Computed values

Crystal; Space group; System; Theory; Result
Y2Sc2GaN5; R3m, rhombohedral; -3% biaxial (0001) strain at constant perpendicular cell length; DFT (PBEsol); "mean distance to the nearest neighbour 2.220 Å; shortest distance from N to its first shell of neighbours 2.149 Å; longest distance from N to its first shell of neighbours 2.334 Å"
CsPbBr3; Pm-3m, cubic; constrained to the CsHgBr3 lattice; r2SCAN meta-GGA; "mean distance to the nearest neighbour 3.037 Å; mean distance from the Pb site to its 6 nearest neighbours 2.805 Å"
BaSr2P2O8; R-3m, rhombohedral; +4.5% biaxial (0001) strain at constant perpendicular cell length; DFT (PBE); "mean distance to the nearest neighbour 1.800 Å; shortest distance from P to its first shell of neighbours 1.560 Å; longest distance from P to its first shell of neighbours 1.573 Å"
LuLaTe6; -; isolated sheet, isotropic in-plane strain of +1.2%; DFT (PBEsol); "mean distance to the nearest neighbour 3.124 Å; height between the outermost atoms 9.079 Å; shortest distance from Te to its first shell of neighbours 3.082 Å; longest distance from Te to its first shell of neighbours 3.358 Å"
ottemannite Sn2S3; Pnma, orthorhombic; +0.75% [010]/[001] shear strain; rev-vdW-DF2; "mean distance to the nearest neighbour 2.584 Å; shortest distance from S to its first shell of neighbours 2.524 Å; longest distance from S to its first shell of neighbours 2.795 Å"
CuCl; I41/amd, tetragonal; uniaxially strained by +2.4% along [100], zero transverse strain; DFT (PBEsol); "mean distance to the nearest neighbour 2.125 Å; shortest distance from Cu to its first shell of neighbours 2.124 Å; longest distance from Cu to its first shell of neighbours 2.125 Å"
GaAlN2; R-3m, rhombohedral; +2% biaxial (0001) strain at constant perpendicular cell length; DFT (PBEsol); "mean distance to the nearest neighbour 2.083 Å; shortest distance from N to its first shell of neighbours 2.069 Å; longest distance from N to its first shell of neighbours 2.125 Å"
Ge5C; P-62m, hexagonal; +2% biaxial (0001) strain at constant perpendicular cell length; DFT (PBE); "mean distance to the nearest neighbour 2.135 Å; shortest distance from Ge to its first shell of neighbours 2.097 Å; longest distance from Ge to its first shell of neighbours 2.534 Å"
GeTa4C4Sn; P3m1, trigonal; +3.38% [11-20]/[1-100] shear strain; DFT (PBEsol); "mean distance to the nearest neighbour 2.133 Å; shortest distance from Ge to its first shell of neighbours 2.665 Å; longest distance from Ge to its first shell of neighbours 2.779 Å"
CdSiMoO6; P312, trigonal; uniaxially strained by +3.6% along [1-100], zero transverse strain; DFT (PBEsol); "mean distance to the nearest neighbour 1.873 Å; shortest distance from Cd to its first shell of neighbours 2.313 Å; longest distance from Cd to its first shell of neighbours 2.401 Å"
BaNi2PbSi; I4mm, tetragonal; constrained to the BaNi2GeSi lattice; DFT (PBE); "mean distance to the nearest neighbour 2.527 Å; mean distance from the Pb site to its 4 nearest neighbours 2.581 Å"
NaLiCrO4; Cmcm; +4.5% shear strain between [001] and [100]; DFT (PBEsol); "mean distance to the nearest neighbour 1.788 Å; shortest distance from Li to its first shell of neighbours 1.974 Å; longest distance from Li to its first shell of neighbours 2.057 Å"
TaNb2C3; Immm, orthorhombic; constrained to the TaNb2N3 lattice; DFT (PBE); "mean distance to the nearest neighbour 2.203 Å; mean distance from the C site to its 6 nearest neighbours 2.210 Å"
Ni2GeSi; Pmn21, orthorhombic; +3% biaxial (001) strain at constant perpendicular cell length; DFT (PBE); "mean distance to the nearest neighbour 2.357 Å; shortest distance from Ge to its first shell of neighbours 2.409 Å; longest distance from Ge to its first shell of neighbours 2.888 Å"
ScTaV2Re2; Imm2, orthorhombic; +3.38% [001]/[010] shear strain; DFT (PBEsol); "mean distance to the nearest neighbour 2.674 Å; shortest distance from Sc to its first shell of neighbours 2.961 Å; longest distance from Sc to its first shell of neighbours 3.203 Å"
InSe; Pnnm, orthorhombic; constrained to the InS lattice; DFT (PBEsol); "mean distance to the nearest neighbour 2.586 Å; mean distance from the Se site to its 3 nearest neighbours 2.648 Å"
CuInSSe; Pmm2, orthorhombic; uniaxially strained by -2.25% along [100], zero transverse strain; DFT (PBEsol); "mean distance to the nearest neighbour 2.353 Å; shortest distance from Se to its first shell of neighbours 2.396 Å; longest distance from Se to its first shell of neighbours 2.575 Å"
ScF3; Pnma; on the lattice of YF3; DFT (PBE); "mean distance to the nearest neighbour 2.040 Å; mean distance from the Sc site to its 8 nearest neighbours 2.269 Å"
MnCd3; P4/mmm, tetragonal; +0.75% [100]/[001] shear strain; DFT (PBE); "mean distance to the nearest neighbour 2.987 Å; shortest distance from Mn to its first shell of neighbours 2.987 Å; longest distance from Mn to its first shell of neighbours 3.139 Å"
Nb2Se5; C2/m, monoclinic; constrained to the Nb2S5 lattice; DFT (PBEsol); "mean distance to the nearest neighbour 2.391 Å; mean distance from the Se site to its first shell of neighbours 2.476 Å"
CdF2; -; isolated sheet, isotropic in-plane strain of +1%; DFT (PBE); "mean distance to the nearest neighbour 2.287 Å; height between the outermost atoms 1.942 Å; shortest distance from Cd to its first shell of neighbours 2.287 Å; longest distance from Cd to its first shell of neighbours 2.287 Å"
Nb4AlC3; P63/mmc, hexagonal; -2.25% biaxial (11-20) strain at constant perpendicular cell length; r2SCAN meta-GGA; "mean distance to the nearest neighbour 2.240 Å; shortest distance from Nb to its first shell of neighbours 2.130 Å; longest distance from Nb to its first shell of neighbours 2.231 Å"
InAl3Sb4; Pmm2, orthorhombic; constrained to the GaAl3Sb4 lattice; r2SCAN meta-GGA; "mean distance to the nearest neighbour 2.671 Å; mean distance from the In site to its 5 nearest neighbours 2.870 Å"
HfTiN2; Pmmn, orthorhombic; -3% biaxial (001) strain at constant perpendicular cell length; DFT (PBE); "mean distance to the nearest neighbour 2.121 Å; shortest distance from N to its first shell of neighbours 2.098 Å; longest distance from N to its first shell of neighbours 2.246 Å"
SrZn2As2; P-3m1, trigonal; constrained to the SrZn2P2 lattice; DFT (PBEsol); "mean distance to the nearest neighbour 2.557 Å; mean distance from the As site to its 4 nearest neighbours 2.470 Å"
Ti2CoSi; F-43m, cubic; +2% biaxial (001) strain at constant perpendicular cell length; DFT (PBE); "mean distance to the nearest neighbour 2.642 Å; shortest distance from Co to its first shell of neighbours 2.642 Å; longest distance from Co to its first shell of neighbours 2.642 Å"
In3P2As; Cc; +1% uniaxial strain along [001], other dimensions held; DFT (PBEsol); "mean distance to the nearest neighbour 2.565 Å; shortest distance from In to its first shell of neighbours 2.548 Å; longest distance from In to its first shell of neighbours 2.634 Å"
Au3AsS3; R3c, rhombohedral; constrained to the Ag3AsS3 lattice; DFT (PBEsol); "mean distance to the nearest neighbour 2.311 Å; mean distance from the Au site to its 3 nearest neighbours 2.595 Å"
TiW3; C2/m, monoclinic; uniaxially strained by +2% along [010], zero transverse strain; r2SCAN meta-GGA; "mean distance to the nearest neighbour 2.721 Å; shortest distance from W to its first shell of neighbours 2.694 Å; longest distance from W to its first shell of neighbours 3.197 Å"
Ba3P4; Fdd2; on the lattice of Sr3P4; r2SCAN meta-GGA; "mean distance to the nearest neighbour 2.577 Å; mean distance from the Ba site to its 8 nearest neighbours 3.171 Å"
ZrHfO4; P21/c; on the lattice of ZrTiO4; DFT (PBEsol); "mean distance to the nearest neighbour 2.035 Å; mean distance from the Hf site to its 6 nearest neighbours 2.035 Å"
LuAlO3; Cm, monoclinic; constrained to the InAlO3 lattice; DFT (PBE); "mean distance to the nearest neighbour 1.924 Å; mean distance from the Lu site to its first shell of neighbours 2.185 Å"